Simulation summary

HSE06 predicts that lithium orthoniobate (space group Pmn21, #31) has a computed minimum direct energy gap of 7.11 eV and a computed Eg^SOC of 6.93 eV.
r2SCAN+rVV10 predicts that TlGd4Al3Ta2O16 (space group C2/c) (remark: the magnetic order is undecided) has a total magnetic moment per atom of 0.00 μB per atom.
r2SCAN gives Rb3MnCr4Sb2O14 (space group P-1, #2) a maximum atomic magnetic moment μ_max of 3.30 μ_B, a Js of 0.00 T and a ferromagnetic stabilization energy relative to the lowest competing magnetic order of -16 meV per magnetic atom.
r2SCAN gives CaZrN2 (space group R-3m, #166) a density of 4.98 g cm⁻³, a formation energy ΔEcp relative to the most competing phases of -158 meV per atom and a cohesive energy of 6.10 eV per atom.
HSE06+D3 predicts that In3P3Se4S8 (space group C2, #5) has a computed minimum direct energy gap of 3.20 eV.
the study of a defect (r2SCAN+rVV10, against HSE06's band edges, with one trapped carrier's self-interaction removed) predicts that Sb substituting for Te in TlLaMgTeO6 (space group P4/nmm, #129) has a defect formation energy E_f (EF at midgap, most favorable chemical potentials) of -0.39 eV.
r2SCAN predicts that SrLaInS4 (space group Pnma, #62) has a computed band gap of 2.18 eV.
r2SCAN gives Ca5CuV3O13 (space group P63/m) an atomic volume of 13.4 Å³/atom.
r2SCAN gives CsSb4O6Cl (space group P6/mmm) an atomic volume of 23.6 Å³/atom.
HSE06 predicts that cubic potassium bismuthate (space group Pn-3, #201) has a computed band gap of 2.08 eV. Measurements on KBiO3 (phase not stated) find a band gap of 2.04 eV.
r2SCAN+rVV10 predicts that Cs2RbLi2Te2 (space group I4/mmm, #139) has a computed band gap of 0.00 eV.
HSE06 gives Cd2SiO4 (space group Fddd) a computed band gap of 3.21 eV.
r2SCAN gives HoPt (space group Pnma) a K0 of 117 GPa.
r2SCAN+rVV10 predicts that Sr3PBr3 (space group I4132, #214) has a computed band gap of 2.22 eV.
HSE06 predicts that Pb8Zr7TcO24 (space group R3) has a computed band gap of 3.24 eV.
r2SCAN predicts that Y3Zr2PbSn2 (space group Cmcm, #63) has an atomic volume of 26.2 Å³/atom.
r2SCAN gives Y3Ni2RhSb3 (space group P3m1) a total magnetic moment per atom of 0.00 μB per atom.
r2SCAN predicts that Sc4Hf3O12 (space group P-1) has a K0 of 162 GPa.
PBEsol predicts that K2La5In2Te6 (space group P-3m1, #164) has a shear modulus μ of 21 GPa and a modulus of elasticity of 53 GPa.
r2SCAN+U gives TlAl7Cr8Sb8O48 (space group Cmm2, #35) (remark: the magnetic order is undecided) a maximum atomic magnetic moment μ_max of 1.79 μ_B, a Js of 0.25 T and a ferromagnetic stabilization energy relative to the lowest competing magnetic order of 0.0 meV per magnetic atom.
r2SCAN+rVV10 predicts that BiHfS3Cl (space group Pnma, #62) has an average surface energy γ_avg of the Wulff particle of 0.23 J/m², a Wulff area fraction of the main facet family of 67 %, a flatness of the minimum-surface-energy crystal shape of 1.12, a sphericity Ψ of the equilibrium particle shape of 0.75 and a nanoparticle formation energy (size 5 nm) of -1.199 eV per atom.
r2SCAN predicts that the La4Mg6IrSn6 (310) surface (space group Im-3m, #229) has a specific surface energy of 0.99 J/m².
HSE06 with spin-orbit coupling where it matters, at 300 K gives Al4Ge3O12 (space group P21212, #18) (carriers: electrons) a m*_DOS,e (HSE06) of 0.40 m₀.
r2SCAN+rVV10 predicts that ordered In0.5Al0.5N (space group Cm, #8) has an atomic volume of 12.7 Å³/atom.
r2SCAN predicts that Co2Ga3 (space group P-3m1, #164) has a mean formation energy of a set of vacancies of 0.60 eV.
r2SCANh predicts that BiTe2O5I (space group Amm2, #38) has a ΔEf of -0.99 eV per atom.
r2SCAN gives Mg2Cr8Ir4Pd9Ag (space group Pm) a K0 of 158 GPa.
r2SCAN gives Ba2Sc3Sn2O2 (space group I4/mmm, #139) an atomic volume of 23.7 Å³/atom.
a learned potential (on structures that it relaxed and DFT didn't) predicts that In2(CN2)3 (space group P312, #149) (ion: Ag, by: interstitial, directions: 1) has a MLFF-predicted migration energy Em of Ag_i along the easiest route of 2.20 eV.
r2SCAN+rVV10 predicts that CdAlSbTe (space group Pmn21) has a ΔEf of -0.37 eV per atom.
HSE06 predicts that MgAu2TiO4 (space group C2/m, #12) has a computed band gap of 1.32 eV.
r2SCAN gives Ir2Nb9N8 (space group R3m, #160) a total magnetic moment per atom of 0.00 μB per atom.